Calculated properties

Calculations on Re2NaO2F6 (#12) with r²SCAN yield an interband part of Im ε(ω) at a photon energy of 3 eV of 0.07 and an interband part of Im ε(ω) at a photon energy of 5 eV of 0.91.